{"compound": "AgSr₂Zn", "space_group": "P4/mmm, No. 123", "method": "DFT-LDA", "formation energy [eV per atom]": -0.18}
{"compound": "Ag2CdP2S6", "space_group": "C2/c", "method": "r²SCAN+D3(BJ)", "formation energy [eV per atom]": -0.46}
{"compound": "Cl₄W", "space_group": "C2/m, No. 12", "method": "rev-vdW-DF2", "formation energy [eV per atom]": -1.02, "experiment": "formation enthalpy -443 kJ/mol, or -0.918 eV/atom (298 K)"}
{"compound": "LaMgRhSi₂", "space_group": "I4̄m2, No. 119", "method": "r²SCAN", "formation energy [eV per atom]": -0.78}
{"compound": "Al₂Cd₅Pt₈Zn", "space_group": "Amm2, No. 38", "method": "HSE", "formation energy [eV per atom]": -0.64}
{"compound": "BaCa3O4", "space_group": "Pm-3m", "method": "GGA-PBEsol", "formation energy [eV per atom]": -2.76}
{"compound": "Al₂GaN₂P", "space_group": "P3m1, No. 156", "method": "GGA-PBEsol", "formation energy [eV per atom]": -0.61}
{"compound": "Hf₆N₂TiZr", "space_group": "Fm3̄m, No. 225", "method": "GGA-PBEsol", "formation energy [eV per atom]": -0.76}
{"compound": "HgMgSTe₃Zn₂", "space_group": "Amm2, No. 38", "method": "HSE", "formation energy [eV per atom]": -0.63}
{"compound": "In2Ga4Te3S3", "space_group": "Cm", "method": "HSE06+D3(BJ)", "remark": "doubtful: it includes the strain energy of another functional's geometry", "formation energy [eV per atom]": -0.53}
{"compound": "Co₂Fe₆Pt", "space_group": "Immm, No. 71", "method": "HSE", "remark": "doubtful: it includes the strain energy of another functional's geometry", "formation energy [eV per atom]": -0.28}
{"compound": "Ga6NP4As", "space_group": "R3", "method": "r²SCAN+D3(BJ)-ATM", "formation energy [eV per atom]": -0.44}
{"compound": "GeO₄Zr", "space_group": "I4₁/amd, No. 141", "method": "r²SCAN", "formation energy [eV per atom]": -2.78}
{"compound": "Au3In2Sb", "space_group": "Cmcm", "method": "r²SCAN", "formation energy [eV per atom]": -0.20}
{"compound": "Ca₃O₆SrY₂", "space_group": "Cm, No. 8", "method": "GGA-PBEsol", "formation energy [eV per atom]": -2.96}
{"compound": "CaCu₄Mg₂", "space_group": "I4/mcm, No. 140", "method": "DFT-LDA", "remark": "doubtful: it includes the strain energy of another functional's geometry", "formation energy [eV per atom]": -0.04}
{"compound": "CdSe₄TeZn₄", "space_group": "I4̄m2, No. 119", "method": "PET-OMAD-S (machine-learned potential)", "formation energy [eV per atom]": -0.58}
{"compound": "Ca₂Ga₄LaSi₄Y", "space_group": "C2/m, No. 12", "method": "SG4", "remark": "doubtful: it includes the strain energy of another functional's geometry", "formation energy [eV per atom]": -0.60}
{"compound": "Pt₄S₃Se₃Te₂", "space_group": "Cm, No. 8", "method": "DFT-LDA", "remark": "doubtful: it includes the strain energy of another functional's geometry", "formation energy [eV per atom]": -0.41}
{"compound": "Sc5GeS5", "space_group": "C2/m", "method": "HSE", "formation energy [eV per atom]": -1.94}
{"compound": "Ba₂O₆OsRh", "space_group": "R3̄, No. 148", "method": "HSE", "remark": "doubtful: it includes the strain energy of another functional's geometry", "formation energy [eV per atom]": -1.80}
{"compound": "Ba2Au5Sb2As", "space_group": "P-4m2", "method": "r²SCAN", "formation energy [eV per atom]": -0.56}
{"compound": "Pd₁₃Te₃", "space_group": "Fd3̄m, No. 227", "method": "r²SCAN+SOC", "remark": "doubtful: it includes the strain energy of another functional's geometry", "formation energy [eV per atom]": -0.21}
{"compound": "AuHf", "space_group": "P4/nmm, No. 129", "method": "rMS-RPBEl", "remark": "doubtful: it includes the strain energy of another functional's geometry", "formation energy [eV per atom]": -0.62}
{"compound": "O₄SiSr₂", "space_group": "Fddd, No. 70", "method": "SevenNet-l3i5 (machine-learned potential)", "formation energy [eV per atom]": -3.00, "experiment": "O4SiSr2 (phase not stated): formation enthalpy -2304.5 kJ/mol (298 K)"}
{"compound": "CaGa₂Ru", "space_group": "Pnma, No. 62", "method": "PET-OMAD-S (machine-learned potential)", "formation energy [eV per atom]": -0.45}
{"compound": "Cd₂GeP₄Sn", "space_group": "I4̄, No. 82", "method": "GGA-PBEsol", "formation energy [eV per atom]": -0.09}
{"compound": "Hf2Co3Si4", "space_group": "P21/c", "method": "HSE", "remark": "doubtful: it includes the strain energy of another functional's geometry", "formation energy [eV per atom]": -0.62}
{"compound": "Cu₈HgMgP₄", "space_group": "C2/m, No. 12", "method": "PET-OMAD-S (machine-learned potential)", "formation energy [eV per atom]": -0.07}
{"compound": "Hf₂Se₅Te₃Ti₂", "space_group": "Pm, No. 6", "method": "HSE06+D3(BJ)", "remark": "doubtful: it includes the strain energy of another functional's geometry", "formation energy [eV per atom]": -1.18}
{"compound": "La₂PSbY", "space_group": "Pmc2₁, No. 26", "method": "GGA-PBEsol", "formation energy [eV per atom]": -1.15}
{"compound": "AlPtRuTi", "space_group": "P4mm, No. 99", "method": "DFT-LDA", "remark": "doubtful: it includes the strain energy of another functional's geometry", "formation energy [eV per atom]": -0.88}